Simulation summary

Formula  Space group  Case  Functional  Remark  Magnetization M [μB/atom]
Sc2MnNiO6  P21/c  -  r2SCAN meta-GGA  not the ground state  0.50
Zr2CrN3  Immm  -  r2SCAN meta-GGA  -  0.44
(11-20)-oriented BaIrNiCu surface  R3m  4.2 Å slab  GGA-PBEsol  -  0.15
NaPrO2  I41/amd  -  r²SCAN-L  -  0.50
(1 0 0)-oriented Li2EuGeS4 surface  I-42m  6.5 Å slab  r2SCAN meta-GGA  -  0.88
(1 1 0)-oriented Fe2Ge surface  I4/mmm  10.8 Å slab  HISS  doubtful: the cells may be in different spin or electronic states, so their differences needn't come from the stated change  1.99
Rb2MnF5  P4/mmm  -  HSE06 hybrid DFT  not the ground state  0.50
nickel trifluoride  R-3  -  vdW-DF  -  0.25
(11-20)-oriented CoNiCu3 surface  R3m  7.4 Å slab  r2SCAN meta-GGA  -  0.46
cotunnite-type manganese difluoride  -  -  DFT-LDA  not the ground state  1.67
Fe2CoPt3  -  (010) thin film, thickness ≈ 11 Å, indexed as {110} in the underlying tetragonal cell  mBEEF  -  1.60
YMn2B2  I4/mmm  (100) surface, 5.1 Å film  GGA-PBEsol  -  0.67
(0 0 1)-oriented DyNiIn2 surface  Cmcm  7.4 Å slab  GGA-PBEsol  -  1.14
PuOI  P4/nmm  sheet, 1 layer  HSE12s  -  1.67
(0 1 0)-oriented Sr2CoReO6 surface  P21/c  11.0 Å slab  r²SCAN+rVV10  not the ground state; doubtful  0.20
(11-20)-oriented Mn2Co2SiGe surface  P-6m2  7.9 Å slab  HSE06 hybrid DFT  -  1.61
(1 1 0)-oriented FePt4Pd4 surface  I4/mmm  5.8 Å slab  GGA-PBEsol  -  0.54
double perovskite Ba2YOsO6  -  -  r2SCAN meta-GGA  not the ground state  0.30
CoSn  -  (10-10) thin film, ~10 Å thick, outermost Sn replaced by Pb  HSE06 hybrid DFT  -  0.67
CsKNaUCl6  F-43m  -  HSE06 hybrid DFT  -  0.30
HfNbMn2  Fm-3m  (110) surface, 8.7 Å film  HSE06 hybrid DFT  -  0.90
Ta2Co3Ru  R-3m  -  OFR2  -  0.32
MnCoO4  C2/m  2D sheet, number of layers: 3  r²SCAN+D3(BJ)  -  0.67
Co  -  (0001) film, about 10 Å thick, with Ir for the outermost Co  HISS  -  1.22
Rh2Co3Ni  P3m1  -  vdW-DF-cx  -  1.00
(0 0 1)-oriented Ti4MnSe8 surface  F-43m  5.2 Å slab  HSE06 hybrid DFT  -  0.54
SrNi2ZnF8  Cmmm  -  HSE06 hybrid DFT  -  0.33
(1 0 0)-oriented K2MnI5 surface  I4mm  4.2 Å slab  HSE06 hybrid DFT  -  0.50
copper metavanadate  P-1  -  MVS  -  0.11
Tl2MnBr2Cl4  I4/mmm  -  vdW-DF-cx  -  0.33
Ru3Co2  P-3m1  -  r2SCAN meta-GGA  -  0.66
Cr2Ag2SbS6  C2/m  -  LDA+U  -  0.45